r2SCAN predicts that Zr₃NiIr₂GaAl₂ in Amm2 has a bulk modulus B0 of 168 GPa. r2SCAN gives BaLaCuS₃ in Pnma a bulk modulus B0 of 65 GPa. r2SCAN predicts that Y₂RuGa₃ in P6₃/mmc has a bulk modulus B0 of 107 GPa. r2SCAN predicts that W in Pm-3n has a bulk modulus B0 of 316 GPa. Measurements on W (Im-3m) find a bulk modulus of 300 GPa (single crystal, from elastic constants). r2SCAN predicts that CsV3O6(SeO3)2 in P63 has a bulk modulus B0 of 40 GPa. r2SCAN predicts that Ca₄CuGa₃ in Pmm2 has a bulk modulus B0 of 38 GPa. r2SCAN+U predicts that MnTi(PO₄)₂ in P2₁/m has a bulk modulus B0 of 52 GPa. r2SCAN+rVV10 predicts that Sn4AsTe7 in P-3m1 has a bulk modulus B0 of 35 GPa. r2SCAN gives HfZrNb4 in F-43m a bulk modulus B0 of 146 GPa. r2SCAN+rVV10 predicts that Ba₂MnS₃ in Pnma has a bulk modulus B0 of 48 GPa. r2SCAN predicts that YbFe₄Ge₂ in P4₂/mnm has a bulk modulus B0 of 112 GPa. r2SCAN predicts that Th3Ge2 in P4/mbm has a bulk modulus B0 of 87 GPa. r2SCAN gives SrIrAuGa₂ in P4/nmm a bulk modulus B0 of 100 GPa. r2SCAN+rVV10 gives C₁₀H₁₅NO in P2₁ a bulk modulus B0 of 13 GPa. r2SCAN predicts that FeNiPt in Amm2 has a bulk modulus B0 of 213 GPa. r2SCAN gives TiRuSi in Pnma a bulk modulus B0 of 202 GPa. r2SCAN+U gives CaPd₃V₄O₁₂ in R3̄ a bulk modulus B0 of 226 GPa. r2SCAN predicts that MnPt₁₂Zn₃ in P4/mmm has a bulk modulus B0 of 233 GPa. r2SCAN gives Ti₂MnFeIr₂Ga₂ in P4̄m2 a bulk modulus B0 of 169 GPa. r2SCAN predicts that La₂Mg₄NiCu in Amm2 has a bulk modulus B0 of 51 GPa. r2SCAN+rVV10 gives ordered Mg₀.₈Cd₀.₂Te in P3m1 a bulk modulus B0 of 39 GPa. r2SCAN predicts that Zr₆PtIn in Pm3̄ has a bulk modulus B0 of 117 GPa. r2SCAN+rVV10 predicts that La₈As₃P₃N in R3̄m has a bulk modulus B0 of 72 GPa. r2SCAN+rVV10 predicts that Sr9Sb3N2 in P-3m1 has a bulk modulus B0 of 40 GPa. r2SCAN gives MgFeRh₄Al₂ in P4/mmm a bulk modulus B0 of 193 GPa. r2SCAN predicts that Ti₂ZnAl in P4/mmm has a bulk modulus B0 of 116 GPa. r2SCAN predicts that Ba₂MgMoO₆ in Fm3̄m has a bulk modulus B0 of 134 GPa. r2SCAN gives La₃Si₂O₈F in C2/c a bulk modulus B0 of 113 GPa. r2SCAN gives TiPt₅P in P4/mmm a bulk modulus B0 of 240 GPa. r2SCAN gives Zr₆Ga₂B in P6̄2m a bulk modulus B0 of 114 GPa. r2SCAN+rVV10 gives AgCd₂InS₄ in Cm a bulk modulus B0 of 59 GPa. r2SCAN+U gives MnPd₂F₈ in C2/c a bulk modulus B0 of 30 GPa.